With PBEsol, we obtain for the (110) surface of RuIr₄Co₃ [#123] (5.6 Å thick) a magnetic moment per atom of 0.41 Bohr magnetons per atom.

With HISS, we obtain for the (11-20) surface of Fe₂CoNi [#160] (7.4 Å thick) a magnetic moment per atom of 2.29 Bohr magnetons per atom.

Calculations on HfU3N4 [Pm-3m] with LDA (VWN) yield a magnetic moment per atom of 0.21 Bohr magnetons per atom.

With r²SCAN, we obtain for the (10-10) surface of Nb₂CrFe₃ [#194] (12.5 Å thick) (remark: doubtful) a magnetic moment per atom of 0.89 Bohr magnetons per atom.

With PBEsol, we obtain for FeCoSb4 [P2/m] a magnetic moment per atom of 0.06 Bohr magnetons per atom.

With r²SCAN, we obtain for the (100) surface of Pu₂Pt₂In [#127] (11.3 Å thick) (remark: not the ground state) a magnetic moment per atom of 2.10 Bohr magnetons per atom.

Calculations on the (010) surface of Fe₁₁Si [#65] (17.7 Å thick) with HSE06 yield a magnetic moment per atom of 2.47 Bohr magnetons per atom.

With r2SCAN+D3(BJ)-ATM, we obtain for VSnO₄ [#109] a magnetic moment per atom of 0.17 Bohr magnetons per atom.

Calculations on the (10-10) surface of C14 HfFe₂ [#194] (8.4 Å thick) with r2SCAN+rVV10 yield a magnetic moment per atom of 1.38 Bohr magnetons per atom.

With PBEsol, we obtain for the (110) surface of Ti2CrRh [P4/mmm] (8.5 Å film) a magnetic moment per atom of 0.30 Bohr magnetons per atom.

With r²SCAN, we obtain for the (10-10) surface of Fe2Co3Ge [P-3m1] (13.8 Å film) a magnetic moment per atom of 1.80 Bohr magnetons per atom.

With r²SCAN, we obtain for RuCo₄Ag₃ [#1] (remark: doubtful: it relaxed to a cell whose proportions differ from the given one's by over 8%) a magnetic moment per atom of 1.20 Bohr magnetons per atom.

Calculations on a film with its surfaces parallel to the (110) planes of NiCu₄ (thickness ≈ 8 Å, indexed as {210} in the underlying cubic cell, Co substituted for the outermost Cu) with HSE06 yield a magnetic moment per atom of 0.65 Bohr magnetons per atom.

Calculations on the (010) surface of K₂VCl₃F [#71] (4.9 Å thick) with LDA+U (remark: not the ground state) yield a magnetic moment per atom of 0.43 Bohr magnetons per atom.

With LDA, we obtain for Mn2SnS6 [C2/m] a magnetic moment per atom of 0.66 Bohr magnetons per atom.

Calculations on the (001) surface of MgV₄S₈ [#216] (14.6 Å thick) with LDA yield a magnetic moment per atom of 0.21 Bohr magnetons per atom.